First-principles data

HSE06, on the structure from r²SCAN predicts that Ru2Sr2O7 [Cmc2_1] has an optical permittivity ε_opt of 6.80.
r²SCANh predicts that Cs3Hf3Ge3TaO16 [R3m] has an optical permittivity ε_opt of 2.54, a lowest optical phonon frequency at Γ of 35 cm⁻¹ and a top of the phonon spectrum at Γ with the LO–TO correction applied of 893 cm⁻¹.
DFT-r2SCAN predicts that In8As2Se9 [P3] has an optical permittivity ε_opt of 6.88.
HSE06, on the structure from r²SCAN predicts that RuNaO3 [Pnma] has an optical permittivity ε_opt of 11.18.